Task: estimate the MS2 result for Ga3B2NSb4 (#160).
Answer: DOS within ~0.2 eV of EF 0.170 states/eV per atom

Task: estimate the PET-MAD-S 1.6+D3(BJ) (machine-learned potential) result for In2GaAl2N5 (Imm2).
Answer: E_f -0.82 eV/atom

Q: What does r2SCAN give for Al2BP2As (#156) (-1% biaxial strain in the (10-10) plane)?
A: The lowest q = 0 optical phonon frequency ν_opt (minus sign if imaginary) is 94.08 cm-1, the average κL at 300 K is 46.97 W/m-K, the lattice contribution to the thermal conductivity normal to the c axis at 300 K is 50.55 W/m-K, the lattice contribution to the c-axis thermal conductivity at 300 K is 39.82 W/m-K and the directionally averaged lattice thermal conductivity at 300 K without isotope scattering is 47.32 W/m-K.

Task: estimate the r2SCAN result for HfIr (#123) (remark: without LO-TO splitting).
Answer: highest phonon wavenumber at q = 0 (without LO–TO splitting) 137 cm-1